DFT results

DFT (r2SCAN) run on orthorhombic K2Cd3GeAs4 (Ibam, no. 72) finished: net magnetization = 0.00 μB/atom
DFT (r2SCAN) run on CaPbZr2O6 (P1) finished: net magnetization = 0.00 μB/atom
r²SCAN+U run on Sm2MgTiO6 (P21/c) (remark: 4f moments left out) finished: net magnetization = 0.00 μB/atom
r²SCANh run on tetragonal BaSr3Zr4O12 (I4mm, no. 107) finished: net magnetization = 0.00 μB/atom
r²SCAN+rVV10 run on Cu3TaTeS3 (R3m) finished: net magnetization = 0.00 μB/atom
DFT (r2SCAN) run on Sr3MgO (Pm-3m) (remark: the magnetic order is undecided) finished: net magnetization = 0.07 μB/atom
r²SCAN+rVV10 run on orthorhombic Ho6ZnS4 (Cmcm, no. 63) (remark: 4f moments left out) finished: net magnetization = 0.00 μB/atom
DFT (r2SCAN) run on rhombohedral Fe7Co (R-3m, no. 166) finished: net magnetization = 2.54 μB/atom
DFT (r2SCAN) run on orthorhombic Sm2Pt3Ga5 (Ibam, no. 72) (remark: 4f moments left out) finished: net magnetization = 0.00 μB/atom
r²SCAN+U run on monoclinic Fe2(C2O4)(HPO4)2·4H2O (P21/c, no. 14) finished: net magnetization = 0.00 μB/atom
vdW-DF3-opt2 run on Mg2In2Se4S (P-3m1) finished: net magnetization = 0.00 μB/atom
DFT (PBEsol) run on Ho3SnN (Pm-3m) (remark: 4f moments left out) finished: net magnetization = 0.00 μB/atom
optB86b-vdW run on rhombohedral Sr2PtGa (R3m, no. 160) finished: net magnetization = 0.00 μB/atom
r²SCAN+rVV10 run on tetragonal Mg7Au2In (I4/mmm, no. 139) finished: net magnetization = 0.00 μB/atom
hybrid DFT (HSE06) run on monoclinic SrW2O6 (C2/m, no. 12) finished: net magnetization = 0.00 μB/atom
DFT (r2SCAN) run on hübnerite (manganese tungstate) finished: net magnetization = 0.00 μB/atom
r²SCAN+rVV10 run on rhombohedral Y2GeAs (R-3m, no. 166) finished: net magnetization = 0.00 μB/atom
DFT (r2SCAN) run on orthorhombic Sc3Ni4Ge4 (Immm, no. 71) finished: net magnetization = 0.00 μB/atom
DFT (r2SCAN) run on mu-Nb6Co7 (R-3m) (remark: the magnetic order is undecided) finished: net magnetization = 0.00 μB/atom
r²SCAN+rVV10 run on CuCdGaS3 (C2221) finished: net magnetization = 0.00 μB/atom
r²SCAN+rVV10 run on orthorhombic CuSbS (Pnma, no. 62) finished: net magnetization = 0.00 μB/atom
DFT (r2SCAN) run on tetragonal Mg2SnSiN4 (I-4, no. 82) finished: net magnetization = 0.00 μB/atom
r²SCAN+rVV10 run on Sr3Ga3Al (Imm2) finished: net magnetization = 0.00 μB/atom
DFT (r2SCAN) run on Sc2Co3Cu (R-3m) finished: net magnetization = 0.56 μB/atom
hybrid DFT (HSE06) run on tetragonal Sr2CaBN3 (P4/mmm, no. 123) finished: net magnetization = 0.00 μB/atom
r²SCANh run on Sc4As2O9 (P1) finished: net magnetization = 0.00 μB/atom
r²SCAN0 run on tetragonal Rb3YF6 (I4/mmm, no. 139) finished: net magnetization = 0.00 μB/atom
r²SCAN+rVV10 run on MnInAlS4 (R3m) finished: net magnetization = 0.00 μB/atom
DFT (r2SCAN) run on cubic Sr2Ge (distrontium germanide) (Fm-3m, no. 225) finished: net magnetization = 0.00 μB/atom
r²SCAN+rVV10 run on tetragonal Ba4Hf3O10 (I4/mmm, no. 139) finished: net magnetization = 0.00 μB/atom
r²SCAN+rVV10 run on triclinic Ag2HgGeTeSe3 (P1, no. 1) finished: net magnetization = 0.00 μB/atom
DFT (PBEsol) run on sudburyite (palladium antimonide) finished: net magnetization = 0.00 μB/atom